Simulation summary

BiN<sub>9</sub> (P-1), carbon dopant on a nitrogen site (C<sub>N</sub>) (site 1 of 9), substituted fraction x = 1/36
functional: HSE06+D3(BJ)
energy of substitution: 2.34 eV

Cu<sub>3</sub>Sn (P6<sub>3</sub>/mmc), nickel dopant on a tin site (Ni<sub>Sn</sub>), substituted fraction x = 1/6
functional: r2SCAN+rVV10
remark: doubtful
energy of substitution: 0.61 eV

La<sub>8</sub>Rh<sub>5</sub>Ag (I-4), palladium dopant on a rhodium site (Pd<sub>Rh</sub>) (site 2 of 2), substituted fraction x = 1/10
functional: rev-vdW-DF2
remark: doubtful: it includes the strain energy of another functional's geometry
energy of substitution: -0.10 eV

Y2ZnMnO6 (C2/m), V substituting for Mn, 1 in 4
functional: PBEsol
energy of substitution: -1.44 eV

Pb<sub>5</sub>S<sub>2</sub>Se<sub>2</sub>Te (Cm), antimony dopant on a lead site (Sb<sub>Pb</sub>) (next to 3 S and 3 Se), substituted fraction x = 1/15
functional: MACE-MPA-0 (machine-learned potential)
energy of substitution: 0.96 eV

Pd<sub>3</sub>In (Pm-3m), copper dopant on a palladium site (Cu<sub>Pd</sub>), substituted fraction x = 1/24
functional: HSE06
energy of substitution: -0.01 eV

Cd<sub>3</sub>Hg<sub>2</sub>Te<sub>5</sub> (Cm), arsenic dopant on a tellurium site (As<sub>Te</sub>) (next to 4 Cd), substituted fraction x = 1/15
functional: r2SCAN
energy of substitution: 1.46 eV

Pt<sub>4</sub>SSe<sub>5</sub>Te<sub>2</sub> (P3m1), arsenic dopant on a tellurium site (As<sub>Te</sub>) (site 1 of 2), substituted fraction x = 1/6
functional: PET-OMat-S (machine-learned potential)
remark: doubtful: it includes the strain energy of another functional's geometry
energy of substitution: 0.21 eV

Si<sub>4</sub>C (I4<sub>1</sub>/amd), germanium dopant on a silicon site (Ge<sub>Si</sub>) (next to 2 C), substituted fraction x = 1/40
functional: MACE-MPA-0 (machine-learned potential)
remark: doubtful: it relaxed to a cell whose proportions differ from the given one's by over 8%
energy of substitution: 0.36 eV

Sn<sub>8</sub>GeSi<sub>7</sub> (P-4), arsenic dopant on a tin site (As<sub>Sn</sub>) (site 2 of 4), substituted fraction x = 1/16
functional: PBEsol
remark: doubtful
energy of substitution: 0.21 eV

Ag<sub>3</sub>Cu<sub>2</sub> (R-3m), magnesium dopant on a silver site (Mg<sub>Ag</sub>) (next to 12 Ag), substituted fraction x = 1/21
functional: SG4
energy of substitution: -0.59 eV

TaNb<sub>2</sub>WCo<sub>8</sub> (P3m1), hafnium dopant on a niobium site (Hf<sub>Nb</sub>) (next to 12 Co, 1 Nb and 3 W), substituted fraction x = 1/6
functional: MACE-MPA-0 (machine-learned potential)
energy of substitution: -0.52 eV

NaFeH<sub>3</sub> (P6<sub>3</sub>/mmc), chromium dopant on an iron site (Cr<sub>Fe</sub>), substituted fraction x = 1/6
functional: SevenNet-l3i5 (machine-learned potential)
energy of substitution: -0.18 eV

BaCaCdAs2 (Cmc21), La substituting for Ba, 1 in 6
functional: HSE06
remark: doubtful
energy of substitution: 0.59 eV

Zr<sub>3</sub>Zn<sub>4</sub>Se (I4/mcm), sulfur dopant on a selenium site (S<sub>Se</sub>), substituted fraction x = 1/4
functional: PBEsol
energy of substitution: -0.79 eV

Ta2Si (I4/mcm), Mo substituting for Ta, 1 in 16
functional: r2SCAN+D3(BJ)
energy of substitution: 0.47 eV